First-principles data

Crystal; Symmetry; Functional; Result
Sc2Pt3In2; C2/m; r2SCAN; "mean Bader atomic volume of scandium 11.2 Å^3; mean Bader atomic volume of platinum 26.8 Å^3; mean Bader atomic volume of indium 17.7 Å^3"
tetragonal RaGd2PtO5; P4/mbm; r2SCAN; ΔEf -2.86 eV per atom
tetragonal KLa2GaO5; I4/mcm; r2SCAN; "conduction-band density-of-states effective mass 2.6 mₑ; NC (300 K) 1.1e+20 cm⁻³; energy distance from the lowest conduction band to the next 0.26 eV; mh* 2.0 mₑ; effective hole mass for density of states calculations 2.0 mₑ; VB effective density of states at room temperature 6.9e+19 cm⁻³"
cubic ScNbCr4; F-43m; r2SCAN; "Nb quadrupolar coupling magnitude 19.5 MHz; frequency of the uppermost Nb NQR line 3.20 MHz; main component Vzz of the EFG tensor at Cr -1.58 ×10²¹ V/m²; Cr-site field-gradient asymmetry parameter 0.78; Cr quadrupolar coupling magnitude 5.73 MHz; frequency of the uppermost Cr NQR line 3.14 MHz"
hexagonal SrAl5; P6/mmm; r2SCAN; "ε2 at 0.5 eV excluding the intraband (Drude) term 77; ε2 at 0.75 eV excluding the intraband (Drude) term 81; ε2 at 1 eV excluding the intraband (Drude) term 50; ε2 at 1.25 eV excluding the intraband (Drude) term 27; ε2 at 1.5 eV excluding the intraband (Drude) term 26; ε2 at 2 eV excluding the intraband (Drude) term 27"
ferroelectric CsH2AsO4; -; r2SCAN; calculated minimum vertical gap between the valence and conduction bands 4.87 eV
orthorhombic CeGd2TaO7; Cmcm; r2SCAN+U; volume per atom 14.0 A^3/atom
Ac2H4Se; R-3m; r2SCAN; "mean Bader atomic volume of actinium 23.9 Å^3; mean Bader atomic volume of hydrogen 10.3 Å^3; mean Bader atomic volume of selenium 33.1 Å^3"